Computed values

compound	case	functional	remark	Ge 2p BE shift vs. pristine crystal [eV]	initial-state Ge 2p binding-energy shift with respect to the pristine crystal [eV]	ΔE_B(Ge 2p) due to final-state effects (vs. the pristine host) [eV]
diamond-cubic germanium	As on a lattice site paired with interstitial H (As_Ge–H_i), at the measured lattice, charge 0, atom: Ge with 1 H at 1.60 Å, 3 Ge at 2.42 Å and 1 As at 3.05 Å, 1.6 Å from the defect	r2SCAN ΔSCF	such values missed their lab check; one k-point can split like atoms by about 0.3 eV	-0.23	-0.30	0.07